Relaxed structures from a DFT study of interstitial O at the Si core of the basal 90° Shockley partial in SiC (P63mc)

They can include metastable forms and reference structures, such as a clean host or a free molecule. Learned potentials proposed many of the starting structures, and made any amorphous part.

The defect in the dipole's cell (C448OSi448, charge +2), relaxed in r2SCAN:
897
Lattice="19.5304 -20.1947 -1.4829 17.7455 20.1947 1.5496 0 0 12.3107" pbc="T T T"
C 7.012 -2.982 -0.081
Si 5.336 -2.254 -0.097
C 19.131 -17.962 0
Si 20.928 -17.339 -0.013
C 15.704 -15.413 0.008
C 20.999 -15.447 0.004
Si 17.482 -14.788 0.008
Si 22.791 -14.825 0.005
C 17.506 -12.899 0.022
C 22.821 -12.921 0.027
Si 15.744 -12.266 0.026
Si 21.05 -12.283 0.027
Si 26.393 -12.318 0.046
C 10.428 -10.422 0.028
C 15.737 -10.392 0.039
C 21.052 -10.389 0.042
Si 13.963 -9.777 0.039
Si 19.273 -9.756 0.044
Si 24.616 -9.756 0.046
C 8.646 -7.956 0.007
Si 10.418 -7.358 0.039
C 31.794 -5.284 0.026
Si 6.935 -4.854 -0.03
C 33.723 -2.798 0.01
Si 31.958 -2.107 0.003
C 26.398 -10.399 0.05
C 13.938 -7.901 0.053
C 19.245 -7.861 0.058
C 24.605 -7.84 0.056
C 29.968 -7.822 0.052
Si 15.692 -7.257 0.06
Si 21.015 -7.233 0.059
Si 26.385 -7.197 0.057
C 10.41 -5.511 0.062
C 15.64 -5.374 0.08
C 20.958 -5.341 0.072
C 26.359 -5.28 0.067
Si 12.136 -4.819 0.083
Si 17.385 -4.727 0.08
Si 22.723 -4.702 0.072
Si 28.149 -4.622 0.06
C 12.082 -2.935 0.128
C 17.273 -2.834 0.097
C 22.607 -2.805 0.086
C 28.093 -2.691 0.077
Si 15.476 -2.218 0.113
Si 20.778 -2.191 0.089
Si 26.202 -2.109 0.108
C 15.254 -0.332 0.139
C 20.563 -0.306 0.1
Si 18.757 0.325 0.104
Si 24.043 0.372 0.127
Si 10.319 -2.409 0.156
C 25.878 -0.226 0.197
Si 13.425 0.28 0.191
C 9.898 -0.575 0.453
C 8.312 -0.56 1.104
Si 7.891 -2.393 1.444
C 2.942 -0.317 1.431
C 29.692 -0.22 1.364
Si 4.771 0.293 1.376
C 4.95 2.184 1.44
Si 6.789 2.767 1.443
Si 18.267 -17.324 1.535
C 23.668 -15.471 1.54
C 18.338 -15.435 1.546
Si 14.844 -14.767 1.547
Si 20.124 -14.807 1.545
Si 7.766 -7.353 1.539
C 7.779 -5.498 1.523
C 4.439 -2.877 1.455
Si 2.718 -2.213 1.463
Si 29.205 -2.087 1.519
Si 31.481 0.402 1.502
C 31.616 2.287 1.54
Si 33.397 2.901 1.544
Si 28.184 3.015 1.527
C 6.828 4.676 1.498
C 28.19 4.856 1.549
Si 10.429 10.438 1.543
C 15.797 12.318 1.537
C 21.099 12.283 1.537
Si 17.583 12.935 1.534
Si 22.871 12.886 1.537
Si 12.233 12.99 1.527
C 17.642 14.829 1.516
C 22.908 14.761 1.516
Si 14.092 15.498 1.513
Si 19.436 15.453 1.509
C 19.556 17.351 1.482
Si 17.817 17.999 1.491
C 14.86 -12.891 1.562
C 20.156 -12.91 1.562
C 25.493 -12.946 1.579
Si 13.094 -12.269 1.563
Si 18.39 -12.277 1.565
Si 23.718 -12.297 1.57
C 13.087 -10.408 1.575
C 18.389 -10.391 1.579
C 23.724 -10.392 1.583
Si 11.312 -9.808 1.57
Si 16.614 -9.761 1.582
Si 21.941 -9.757 1.583
Si 27.29 -9.754 1.592
C 11.299 -7.949 1.579
C 16.584 -7.874 1.597
C 21.921 -7.853 1.596
C 27.291 -7.825 1.595
Si 13.05 -7.298 1.594
Si 18.347 -7.242 1.599
Si 23.697 -7.22 1.597
Si 29.077 -7.185 1.594
C 13.015 -5.426 1.618
C 18.288 -5.354 1.615
C 23.649 -5.319 1.609
C 29.088 -5.253 1.587
Si 9.541 -4.919 1.603
Si 14.747 -4.751 1.623
Si 20.044 -4.716 1.614
Si 25.424 -4.668 1.608
Si 30.921 -4.66 1.574
C 19.926 -2.822 1.628
C 25.318 -2.764 1.631
C 30.997 -2.753 1.557
Si 18.115 -2.201 1.636
Si 23.463 -2.174 1.628
Si 34.669 -2.18 1.555
C 17.915 -0.316 1.647
C 23.206 -0.289 1.644
C 34.927 -0.285 1.578
Si 21.398 0.339 1.634
Si 36.725 0.341 1.552
C 10.514 2.085 1.647
C 15.936 2.204 1.639
C 21.247 2.228 1.617
C 26.443 2.385 1.596
Si 12.305 2.771 1.643
Si 17.695 2.841 1.623
Si 22.979 2.881 1.604
C 12.24 4.675 1.6
C 17.614 4.729 1.599
C 22.923 4.758 1.59
Si 8.633 5.287 1.562
Si 14.021 5.335 1.597
Si 19.375 5.369 1.592
Si 24.666 5.421 1.575
Si 29.956 5.46 1.558
C 8.64 7.22 1.555
C 13.993 7.244 1.575
C 19.339 7.26 1.575
C 24.647 7.288 1.571
C 29.957 7.32 1.572
Si 12.206 7.867 1.568
Si 17.557 7.884 1.573
Si 22.869 7.892 1.571
Si 28.181 7.918 1.57
C 12.206 9.784 1.552
C 17.549 9.776 1.556
C 22.858 9.762 1.56
Si 15.775 10.414 1.553
Si 21.088 10.397 1.555
Si 26.396 10.378 1.566
C 9.558 -3.09 1.666
C 14.648 -2.859 1.651
Si 12.864 -2.26 1.676
Si 16.099 0.311 1.668
C 12.577 -0.377 1.757
Si 26.622 0.544 1.766
Si 10.706 0.185 1.891
Si 7.5 0.206 2.752
Si 28.799 0.55 2.792
C 5.628 -0.361 2.885
Si 6.935 -4.855 3.048
C 7.013 -2.982 2.997
Si 5.337 -2.255 2.981
Si 2.095 0.323 2.983
C 7.694 2.104 2.972
C 2.258 2.214 3.002
Si 4.073 2.827 2.988
Si 5.94 5.331 3.038
Si 22.071 15.421 3.046
C 16.892 17.368 3.033
C 19.115 -17.966 3.069
Si 20.919 -17.342 3.06
C 15.693 -15.418 3.087
C 20.993 -15.449 3.079
Si 17.475 -14.793 3.087
Si 22.788 -14.827 3.082
C 17.502 -12.904 3.101
C 22.819 -12.922 3.104
Si 15.741 -12.271 3.104
Si 21.047 -12.285 3.104
Si 26.393 -12.318 3.124
C 10.428 -10.423 3.106
C 15.736 -10.396 3.117
C 21.052 -10.391 3.119
C 26.399 -10.399 3.128
Si 13.962 -9.778 3.117
Si 19.272 -9.758 3.121
Si 24.618 -9.754 3.124
C 8.647 -7.958 3.084
C 13.938 -7.902 3.131
C 19.245 -7.863 3.135
C 24.61 -7.835 3.133
C 29.971 -7.829 3.132
Si 10.418 -7.359 3.117
Si 15.692 -7.257 3.138
Si 21.015 -7.234 3.136
Si 26.392 -7.192 3.134
C 10.41 -5.511 3.14
C 26.372 -5.265 3.141
C 31.803 -5.305 3.12
Si 28.167 -4.602 3.113
C 33.721 -2.796 3.099
C 28.15 -2.613 3.087
Si 31.948 -2.155 3.096
C 32.2 -0.256 3.085
Si 34.052 0.364 3.091
C 34.214 2.249 3.09
C 29.026 2.377 3.053
Si 9.55 2.692 3.139
Si 25.569 2.975 3.115
Si 30.782 2.956 3.068
C 9.534 4.627 3.118
C 14.936 4.713 3.141
C 20.276 4.738 3.133
C 25.552 4.822 3.123
C 30.819 4.817 3.094
Si 11.324 5.298 3.13
Si 16.707 5.358 3.134
Si 22.027 5.385 3.125
Si 27.31 5.454 3.098
C 11.314 7.223 3.109
C 16.671 7.257 3.114
C 21.997 7.266 3.112
C 27.3 7.31 3.11
Si 9.534 7.864 3.094
Si 14.884 7.878 3.111
Si 20.218 7.887 3.111
Si 25.522 7.907 3.109
C 9.537 9.789 3.083
C 14.88 9.781 3.094
C 20.207 9.768 3.096
C 25.512 9.765 3.104
Si 13.102 10.425 3.087
Si 18.437 10.407 3.092
Si 23.738 10.383 3.097
C 13.119 12.345 3.072
C 18.456 12.303 3.075
C 23.739 12.255 3.081
Si 20.234 12.919 3.072
Si 14.916 12.953 3.072
C 20.288 14.808 3.052
C 14.967 14.853 3.057
Si 16.777 15.469 3.052
C 15.638 -5.375 3.158
C 20.959 -5.341 3.15
Si 12.136 -4.819 3.16
Si 17.384 -4.727 3.157
Si 22.724 -4.702 3.151
C 12.082 -2.935 3.205
C 17.27 -2.835 3.174
C 22.608 -2.803 3.168
Si 10.319 -2.409 3.233
Si 15.474 -2.218 3.191
Si 20.778 -2.192 3.168
Si 26.204 -2.121 3.157
C 15.25 -0.333 3.216
C 20.574 -0.305 3.177
C 25.796 -0.247 3.231
Si 18.759 0.325 3.182
Si 23.989 0.373 3.182
C 13.245 2.172 3.193
C 18.603 2.217 3.164
C 23.869 2.26 3.15
Si 15.016 2.821 3.173
Si 20.349 2.855 3.152
Si 13.424 0.28 3.268
C 9.898 -0.575 3.531
C 8.313 -0.561 4.182
C 4.439 -2.878 4.533
Si 7.892 -2.393 4.522
Si 2.718 -2.214 4.541
C 2.947 -0.319 4.508
C 29.324 -0.192 4.524
Si 4.773 0.292 4.454
C 4.952 2.183 4.517
Si 6.79 2.767 4.521
Si 18.265 -17.324 4.609
C 23.667 -15.471 4.615
C 18.336 -15.436 4.623
Si 14.843 -14.77 4.631
Si 20.123 -14.808 4.622
C 14.857 -12.894 4.641
C 20.155 -12.911 4.639
Si 13.093 -12.271 4.642
Si 18.389 -12.277 4.642
Si 23.718 -12.297 4.647
Si 11.312 -9.809 4.648
Si 7.766 -7.353 4.617
C 7.779 -5.498 4.601
C 30.96 -2.731 4.639
Si 34.666 -2.181 4.633
Si 29.14 -2.1 4.624
C 34.88 -0.284 4.621
Si 36.701 0.339 4.611
Si 31.42 0.44 4.602
C 31.578 2.297 4.625
Si 33.38 2.9 4.626
Si 28.19 2.986 4.608
C 6.829 4.676 4.575
C 28.186 4.829 4.637
Si 8.634 5.287 4.639
Si 29.954 5.447 4.636
C 8.64 7.219 4.633
C 24.645 7.296 4.649
Si 12.206 7.867 4.646
Si 22.868 7.896 4.649
Si 28.182 7.918 4.649
C 12.208 9.783 4.629
C 17.549 9.776 4.634
C 22.857 9.764 4.638
Si 10.43 10.434 4.623
Si 15.774 10.414 4.63
Si 21.088 10.398 4.632
Si 26.396 10.376 4.643
C 15.795 12.318 4.614
C 21.099 12.283 4.615
Si 17.582 12.935 4.611
Si 22.871 12.885 4.615
Si 12.237 12.978 4.613
C 17.64 14.83 4.594
C 22.908 14.761 4.593
Si 14.094 15.492 4.596
Si 19.435 15.452 4.587
C 19.555 17.35 4.56
Si 17.815 17.998 4.568
C 18.03 19.893 4.563
C 25.493 -12.947 4.656
C 13.087 -10.409 4.652
C 18.388 -10.391 4.656
C 23.725 -10.391 4.659
Si 16.613 -9.762 4.658
Si 21.942 -9.756 4.659
Si 27.291 -9.755 4.669
C 11.299 -7.95 4.657
C 16.584 -7.874 4.673
C 21.923 -7.852 4.672
C 27.292 -7.825 4.672
Si 13.05 -7.298 4.671
Si 18.346 -7.242 4.676
Si 23.7 -7.219 4.674
Si 29.076 -7.184 4.667
C 13.015 -5.426 4.695
C 18.286 -5.355 4.692
C 23.657 -5.315 4.685
C 29.082 -5.241 4.658
Si 9.541 -4.919 4.68
Si 14.746 -4.751 4.701
Si 20.041 -4.717 4.691
Si 25.435 -4.665 4.687
Si 30.909 -4.658 4.655
C 9.558 -3.09 4.744
C 14.648 -2.859 4.729
C 19.921 -2.823 4.703
C 25.348 -2.753 4.707
Si 18.112 -2.202 4.712
Si 23.473 -2.173 4.706
C 17.911 -0.316 4.721
C 23.22 -0.283 4.732
Si 16.097 0.311 4.744
Si 21.397 0.341 4.719
Si 26.397 0.553 4.732
C 10.514 2.085 4.725
C 15.936 2.204 4.715
C 21.249 2.23 4.694
C 26.447 2.355 4.671
Si 12.305 2.771 4.721
Si 17.695 2.841 4.7
Si 22.977 2.888 4.682
C 12.24 4.675 4.678
C 17.614 4.729 4.676
C 22.923 4.762 4.667
Si 14.021 5.335 4.675
Si 19.375 5.37 4.669
Si 24.662 5.434 4.657
C 13.994 7.244 4.653
C 19.339 7.26 4.652
C 29.955 7.31 4.65
Si 17.557 7.884 4.65
Si 12.864 -2.26 4.754
C 12.577 -0.377 4.835
Si 10.706 0.185 4.969
Si 7.5 0.206 5.83
C 5.628 -0.362 5.963
C 7.694 2.104 6.049
C 19.126 -17.963 6.139
Si 20.925 -17.34 6.133
Si 6.935 -4.855 6.125
C 7.013 -2.982 6.074
Si 5.337 -2.255 6.058
C 32.198 -0.25 6.143
Si 2.091 0.322 6.052
Si 34.046 0.364 6.148
C 2.257 2.214 6.073
Si 4.072 2.826 6.063
Si 5.94 5.331 6.115
C 20.287 14.808 6.13
C 14.969 14.853 6.137
Si 22.071 15.421 6.124
Si 16.777 15.469 6.131
C 16.889 17.37 6.112
C 15.699 -15.416 6.167
C 20.998 -15.447 6.155
Si 17.48 -14.79 6.166
Si 22.79 -14.825 6.157
C 17.504 -12.901 6.18
C 22.821 -12.921 6.18
Si 15.741 -12.269 6.182
Si 21.05 -12.283 6.18
Si 26.393 -12.318 6.201
C 10.428 -10.423 6.184
C 15.736 -10.394 6.194
C 21.052 -10.389 6.194
C 26.398 -10.399 6.205
Si 13.962 -9.778 6.194
Si 19.273 -9.756 6.196
Si 24.618 -9.755 6.201
C 8.646 -7.957 6.162
C 13.938 -7.902 6.208
C 19.245 -7.862 6.211
C 24.609 -7.836 6.211
C 29.97 -7.828 6.207
Si 10.418 -7.358 6.195
Si 15.692 -7.257 6.215
Si 21.015 -7.234 6.213
Si 26.392 -7.195 6.212
C 10.41 -5.511 6.218
C 15.639 -5.375 6.235
C 20.957 -5.341 6.226
C 26.374 -5.271 6.218
C 31.802 -5.305 6.194
Si 12.136 -4.819 6.238
Si 17.384 -4.727 6.235
Si 22.722 -4.704 6.225
Si 28.172 -4.615 6.202
C 22.6 -2.807 6.233
C 33.718 -2.796 6.175
C 28.163 -2.641 6.189
Si 20.772 -2.192 6.24
Si 31.947 -2.153 6.175
Si 26.249 -2.128 6.24
C 20.556 -0.306 6.246
Si 29.061 0.559 6.166
C 18.601 2.217 6.24
C 34.212 2.249 6.162
C 23.87 2.268 6.225
C 28.995 2.361 6.182
Si 9.55 2.693 6.217
Si 20.347 2.857 6.229
Si 25.566 2.983 6.233
Si 30.791 2.959 6.184
C 9.534 4.627 6.196
C 14.936 4.713 6.219
C 20.275 4.74 6.21
C 25.552 4.827 6.191
C 30.81 4.813 6.181
Si 11.324 5.298 6.208
Si 16.708 5.358 6.212
Si 22.026 5.386 6.205
Si 27.308 5.457 6.181
C 11.314 7.224 6.187
C 16.672 7.256 6.192
C 21.997 7.267 6.19
C 27.3 7.313 6.185
Si 9.534 7.863 6.172
Si 14.885 7.877 6.189
Si 20.217 7.887 6.189
Si 25.522 7.908 6.188
C 9.537 9.787 6.161
C 14.882 9.779 6.172
C 20.207 9.769 6.174
C 25.512 9.765 6.183
Si 13.104 10.42 6.167
Si 18.436 10.407 6.17
Si 23.737 10.384 6.175
C 13.123 12.337 6.154
C 18.455 12.303 6.153
C 23.739 12.255 6.159
Si 20.233 12.919 6.15
Si 14.917 12.951 6.151
C 12.082 -2.935 6.283
C 17.271 -2.834 6.253
Si 10.319 -2.409 6.311
Si 15.474 -2.218 6.269
C 15.252 -0.332 6.295
C 26.004 -0.223 6.309
Si 13.425 0.28 6.347
Si 18.751 0.325 6.255
Si 24.02 0.397 6.264
C 13.246 2.172 6.271
Si 15.017 2.821 6.251
C 9.898 -0.575 6.609
C 8.313 -0.561 7.26
Si 4.771 0.292 7.529
C 4.439 -2.877 7.609
Si 7.891 -2.393 7.599
Si 2.718 -2.213 7.617
C 2.942 -0.318 7.582
C 4.95 2.183 7.593
Si 6.789 2.767 7.598
C 19.553 17.351 7.637
Si 17.812 17.998 7.645
C 18.022 19.894 7.623
Si 18.291 -17.314 7.683
C 23.668 -15.47 7.693
C 18.351 -15.426 7.699
Si 14.848 -14.762 7.709
Si 20.133 -14.802 7.697
C 14.86 -12.887 7.719
C 20.161 -12.906 7.716
C 25.493 -12.946 7.733
Si 13.094 -12.268 7.721
Si 18.395 -12.269 7.718
Si 23.718 -12.297 7.724
C 13.087 -10.407 7.73
C 18.391 -10.386 7.732
C 23.724 -10.392 7.736
Si 11.312 -9.808 7.726
Si 16.614 -9.76 7.735
Si 21.941 -9.756 7.737
Si 27.29 -9.755 7.747
C 11.299 -7.949 7.734
C 21.92 -7.853 7.749
Si 7.766 -7.353 7.695
Si 13.05 -7.297 7.749
Si 29.077 -7.188 7.745
C 7.779 -5.498 7.679
C 29.089 -5.258 7.736
Si 30.921 -4.665 7.739
C 25.317 -2.762 7.749
C 30.994 -2.757 7.728
Si 34.662 -2.18 7.713
Si 29.197 -2.118 7.718
C 34.902 -0.284 7.673
C 29.668 -0.241 7.7
Si 36.713 0.341 7.676
Si 31.469 0.403 7.728
C 31.605 2.281 7.709
Si 33.392 2.899 7.71
Si 28.16 3.02 7.745
C 6.828 4.676 7.652
C 22.922 4.761 7.744
C 28.186 4.856 7.719
Si 8.634 5.286 7.717
Si 19.376 5.369 7.747
Si 24.664 5.425 7.742
Si 29.953 5.455 7.726
C 8.64 7.219 7.71
C 13.994 7.244 7.731
C 19.339 7.26 7.73
C 24.647 7.291 7.729
C 29.956 7.316 7.729
Si 12.206 7.867 7.724
Si 17.557 7.884 7.728
Si 22.869 7.893 7.728
Si 28.181 7.918 7.728
C 12.208 9.784 7.708
C 17.549 9.776 7.712
C 22.857 9.762 7.715
Si 10.43 10.434 7.699
Si 15.774 10.414 7.709
Si 21.088 10.397 7.71
Si 26.396 10.377 7.722
C 15.795 12.319 7.694
C 21.099 12.283 7.692
Si 17.582 12.936 7.69
Si 22.871 12.885 7.693
Si 12.237 12.977 7.69
C 17.64 14.83 7.673
C 22.908 14.761 7.671
Si 14.092 15.492 7.675
Si 19.435 15.453 7.665
C 16.584 -7.873 7.751
C 27.291 -7.826 7.75
Si 18.347 -7.241 7.753
Si 23.697 -7.22 7.751
C 13.015 -5.425 7.773
C 18.288 -5.354 7.77
C 23.649 -5.318 7.76
Si 9.541 -4.919 7.758
Si 14.747 -4.751 7.779
Si 20.044 -4.716 7.769
Si 25.424 -4.668 7.755
C 9.558 -3.09 7.822
C 14.648 -2.859 7.807
C 19.926 -2.821 7.782
Si 12.864 -2.26 7.831
Si 18.115 -2.201 7.791
Si 23.462 -2.172 7.765
C 17.916 -0.315 7.801
C 23.198 -0.286 7.769
Si 16.1 0.311 7.823
Si 21.391 0.341 7.772
C 10.514 2.085 7.803
C 15.937 2.204 7.793
C 21.244 2.23 7.767
C 26.413 2.413 7.761
Si 12.305 2.771 7.798
Si 17.695 2.841 7.778
Si 22.973 2.886 7.77
C 12.24 4.675 7.756
C 17.614 4.729 7.754
Si 14.021 5.335 7.752
C 12.577 -0.377 7.913
Si 26.584 0.573 7.936
Si 10.706 0.185 8.046
Si 7.498 0.206 8.907
C 5.625 -0.361 9.04
Si 5.336 -2.254 9.136
Si 2.092 0.324 9.129
Si 28.657 0.537 9.069
C 7.693 2.104 9.127
Si 4.072 2.828 9.14
C 19.135 -17.958 9.223
Si 20.93 -17.337 9.215
C 15.739 -15.368 9.243
C 21.001 -15.444 9.234
Si 17.504 -14.765 9.242
Si 22.792 -14.824 9.236
C 8.646 -7.956 9.24
Si 6.935 -4.854 9.203
C 7.012 -2.982 9.152
C 28.082 -2.686 9.201
C 32.33 -0.228 9.229
Si 34.127 0.37 9.217
C 2.258 2.216 9.151
C 34.256 2.263 9.236
C 29.027 2.356 9.249
Si 5.94 5.332 9.193
C 9.537 9.789 9.239
Si 13.102 10.425 9.247
Si 18.437 10.407 9.248
C 13.119 12.346 9.236
C 18.456 12.303 9.23
C 23.738 12.255 9.236
Si 20.234 12.919 9.228
Si 14.915 12.954 9.231
C 20.288 14.808 9.207
C 14.965 14.855 9.218
Si 22.071 15.421 9.201
Si 16.775 15.47 9.21
C 16.887 17.37 9.191
C 17.517 -12.884 9.257
C 22.822 -12.92 9.259
Si 15.747 -12.266 9.259
Si 21.051 -12.282 9.259
Si 26.393 -12.318 9.279
C 10.428 -10.421 9.261
C 15.737 -10.391 9.271
C 21.053 -10.388 9.273
C 26.397 -10.399 9.283
Si 13.963 -9.776 9.272
Si 19.274 -9.755 9.275
Si 24.616 -9.756 9.279
C 13.938 -7.9 9.286
C 19.246 -7.86 9.29
C 24.604 -7.84 9.288
C 29.969 -7.824 9.289
Si 10.418 -7.358 9.272
Si 15.692 -7.256 9.293
Si 21.016 -7.232 9.291
Si 26.384 -7.196 9.289
C 10.41 -5.511 9.295
C 15.639 -5.374 9.313
C 20.96 -5.339 9.304
C 26.355 -5.277 9.292
C 31.794 -5.285 9.291
Si 12.136 -4.819 9.316
Si 17.385 -4.727 9.313
Si 22.726 -4.699 9.304
Si 28.145 -4.623 9.257
C 17.272 -2.834 9.33
C 22.614 -2.798 9.314
C 33.714 -2.792 9.266
Si 15.475 -2.218 9.346
Si 20.782 -2.189 9.319
Si 26.158 -2.103 9.288
Si 31.941 -2.113 9.278
C 20.58 -0.303 9.327
C 25.689 -0.249 9.333
Si 18.763 0.325 9.335
Si 23.965 0.368 9.326
C 13.246 2.172 9.349
C 18.603 2.217 9.318
C 23.849 2.259 9.306
Si 9.55 2.692 9.295
Si 15.017 2.821 9.329
Si 20.349 2.854 9.309
Si 30.799 2.945 9.257
Si 25.558 2.959 9.311
C 9.533 4.627 9.274
C 14.936 4.713 9.296
C 20.276 4.738 9.288
C 25.546 4.817 9.286
C 30.819 4.813 9.257
Si 11.324 5.298 9.286
Si 16.708 5.358 9.289
Si 22.027 5.384 9.285
Si 27.3 5.458 9.266
C 11.314 7.223 9.265
C 16.671 7.257 9.27
C 21.997 7.266 9.269
C 27.297 7.314 9.265
Si 9.534 7.864 9.25
Si 14.884 7.878 9.267
Si 20.218 7.886 9.267
Si 25.52 7.908 9.268
C 14.88 9.781 9.25
C 20.207 9.768 9.252
C 25.511 9.766 9.261
Si 23.737 10.384 9.253
C 12.082 -2.935 9.361
Si 10.319 -2.409 9.389
C 15.253 -0.333 9.372
Si 13.425 0.28 9.424
C 9.898 -0.575 9.686
C 8.312 -0.56 10.337
Si 4.769 0.293 10.608
C 4.439 -2.876 10.687
Si 7.891 -2.393 10.677
Si 2.717 -2.213 10.695
C 2.939 -0.317 10.661
C 28.14 -0.29 10.722
C 4.949 2.184 10.671
Si 6.788 2.767 10.676
C 6.828 4.676 10.73
C 17.641 14.829 10.749
C 22.908 14.761 10.749
Si 19.436 15.453 10.742
C 19.555 17.351 10.714
Si 17.816 17.999 10.722
C 18.023 19.897 10.699
Si 18.295 -17.312 10.772
C 23.668 -15.47 10.772
C 18.354 -15.424 10.78
Si 14.855 -14.755 10.783
Si 20.134 -14.801 10.779
C 14.862 -12.882 10.796
C 20.162 -12.905 10.796
C 25.493 -12.946 10.812
Si 13.095 -12.267 10.795
Si 18.396 -12.269 10.8
Si 23.718 -12.297 10.803
C 13.087 -10.406 10.807
C 18.391 -10.385 10.813
C 23.724 -10.392 10.815
Si 11.312 -9.807 10.803
Si 16.615 -9.759 10.814
Si 21.941 -9.756 10.816
Si 27.29 -9.754 10.825
C 11.299 -7.948 10.812
C 16.585 -7.872 10.829
C 21.921 -7.852 10.828
C 27.288 -7.824 10.827
Si 7.765 -7.352 10.772
Si 13.05 -7.297 10.827
Si 18.347 -7.241 10.832
Si 23.697 -7.218 10.83
Si 29.071 -7.176 10.823
C 7.779 -5.498 10.756
C 18.288 -5.354 10.848
C 23.652 -5.315 10.84
C 29.064 -5.235 10.815
Si 9.541 -4.919 10.836
Si 20.044 -4.715 10.847
Si 25.429 -4.662 10.842
Si 30.873 -4.599 10.812
C 30.867 -2.622 10.799
Si 34.678 -2.176 10.789
Si 28.867 -2.061 10.784
C 34.929 -0.276 10.773
Si 36.727 0.345 10.764
Si 31.831 0.565 10.801
C 26.446 2.297 10.825
C 31.73 2.401 10.783
Si 22.973 2.878 10.846
Si 28.167 2.984 10.782
Si 33.469 2.97 10.784
C 12.24 4.675 10.834
C 17.614 4.729 10.832
C 22.92 4.758 10.826
C 28.18 4.837 10.793
Si 8.633 5.287 10.795
Si 14.021 5.335 10.83
Si 19.376 5.368 10.825
Si 24.661 5.428 10.819
Si 29.949 5.449 10.794
C 8.64 7.22 10.788
C 13.993 7.244 10.808
C 19.339 7.259 10.808
C 24.644 7.294 10.808
C 29.954 7.314 10.805
Si 12.206 7.867 10.802
Si 17.557 7.884 10.806
Si 22.868 7.894 10.806
Si 28.181 7.92 10.805
C 12.206 9.784 10.786
C 17.549 9.775 10.79
C 22.856 9.763 10.793
Si 10.429 10.437 10.779
Si 15.775 10.414 10.786
Si 21.088 10.398 10.788
Si 26.396 10.378 10.799
C 15.796 12.318 10.77
C 21.099 12.283 10.77
Si 17.583 12.935 10.767
Si 22.871 12.886 10.77
Si 12.233 12.989 10.777
Si 14.089 15.5 10.759
C 13.015 -5.425 10.851
Si 14.747 -4.751 10.856
C 9.557 -3.09 10.899
C 14.648 -2.859 10.884
C 19.928 -2.82 10.858
C 25.334 -2.75 10.86
Si 12.864 -2.26 10.909
Si 18.117 -2.201 10.868
Si 23.468 -2.164 10.861
C 17.918 -0.315 10.877
C 23.207 -0.282 10.894
O 30.294 0.237 10.914
Si 16.101 0.311 10.9
Si 21.403 0.338 10.878
Si 26.486 0.398 10.874
C 10.513 2.085 10.881
C 15.937 2.204 10.871
C 21.242 2.228 10.853
Si 12.305 2.771 10.876
Si 17.696 2.84 10.856
C 12.577 -0.377 10.991
Si 10.706 0.185 11.124
Si 7.498 0.206 11.985
C 5.625 -0.361 12.118
Si 29.159 0.537 12.05
Si 2.092 0.325 12.214
C 7.692 2.104 12.205
C 2.258 2.217 12.233
Si 4.072 2.828 12.221
C 32.405 -0.231 12.348
Si 34.158 0.369 12.346
C 34.265 2.265 12.326
C 29.04 2.365 12.296
Si 30.816 2.974 12.314
C 25.554 4.806 12.347
C 30.826 4.83 12.331
Si 5.94 5.332 12.271
Si 27.303 5.458 12.33
C 11.313 7.224 12.342
C 16.671 7.256 12.347
C 21.996 7.266 12.346
C 27.297 7.315 12.34
Si 9.533 7.864 12.328
Si 14.884 7.878 12.344
Si 20.218 7.886 12.344
Si 25.521 7.909 12.343
C 9.536 9.789 12.317
C 14.881 9.78 12.327
C 20.207 9.768 12.329
C 25.511 9.767 12.338
Si 13.103 10.423 12.322
Si 18.437 10.407 12.325
Si 23.737 10.384 12.33
C 13.122 12.341 12.309
C 18.456 12.303 12.308
C 23.738 12.256 12.314
Si 20.234 12.919 12.305
Si 14.918 12.952 12.306
C 20.288 14.808 12.285
C 14.97 14.851 12.292
Si 22.071 15.421 12.279
Si 16.778 15.469 12.286
C 16.897 17.369 12.267
C 13.246 2.172 12.426
C 18.601 2.216 12.398
C 23.868 2.256 12.385
Si 9.55 2.692 12.372
Si 15.017 2.821 12.407
Si 20.347 2.855 12.387
Si 25.578 2.941 12.356
C 9.533 4.627 12.351
C 14.936 4.713 12.374
C 20.274 4.738 12.367
Si 11.324 5.298 12.363
Si 16.708 5.357 12.367
Si 22.026 5.384 12.36
C 18.023 19.897 13.79
